Compound	Symmetry	Theory	Result
BaLaAu₄	I4̄m2	DFT-r2SCAN	density of states at the Fermi level with spin-orbit coupling 0.55 per eV per atom
Pu2AsO2	P-3m1	DFT-r2SCAN	density of states at the Fermi level with spin-orbit coupling 1.17 per eV per atom
Ti2RhIr	Cmcm	DFT-r2SCAN	density of states at the Fermi level with spin-orbit coupling 0.41 per eV per atom; cohesive energy including spin-orbit coupling 6.13 eV/atom
Hf2Pd3Cu3	R32	DFT-r2SCAN	density of states at the Fermi level with spin-orbit coupling 0.45 per eV per atom
Mn₃Pd₃Au₂	Cmmm	DFT-r2SCAN	density of states at the Fermi level with spin-orbit coupling 0.21 per eV per atom
YbFe₄Ge₂	P4₂/mnm	DFT-r2SCAN	density of states at the Fermi level with spin-orbit coupling 1.07 per eV per atom
Au₅Zn₂	C2/c	DFT-r2SCAN	density of states at the Fermi level with spin-orbit coupling 0.24 per eV per atom
VWAs4	Cm	DFT-r2SCAN	density of states at the Fermi level with spin-orbit coupling 0.28 per eV per atom
Mg₄Pt₂InSi	P6̄m2	DFT-r2SCAN	density of states at the Fermi level with spin-orbit coupling 0.16 per eV per atom
CaY₄Pt₅	P4/mmm	DFT-r2SCAN	density of states at the Fermi level with spin-orbit coupling 0.47 per eV per atom; cohesive energy including spin-orbit coupling 5.60 eV/atom
Pu₂N₂Te	I4/mmm	DFT-r2SCAN	density of states at the Fermi level with spin-orbit coupling 0.26 per eV per atom
CaTiIr₂Ga	I4̄m2	DFT-r2SCAN	density of states at the Fermi level with spin-orbit coupling 0.54 per eV per atom